Calculated properties

(1 0 0) NiRu surface (No. 12), 16.7 Å thick film by PBE+D2 (remark: doubtful: it includes the strain energy of another functional's geometry) -> surface energy per unit area 3.3 J/m^2
(11-20) TiSiC2 surface (No. 186), 6.3 Å thick film by DFT (PBE) (remark: doubtful: it includes the strain energy of another functional's geometry) -> surface energy per unit area 1.9 J/m^2
(0 0 1) CrB-type CaSi surface, 5.8 Å thick film by DFT (r2SCAN) (remark: doubtful: it includes the strain energy of another functional's geometry) -> surface energy per unit area 1.0 J/m^2
HgCd2SeTe2 (I-4m2), (100) surface, 4.6 Å film by DFT (PBE) -> surface energy per unit area 0.1 J/m^2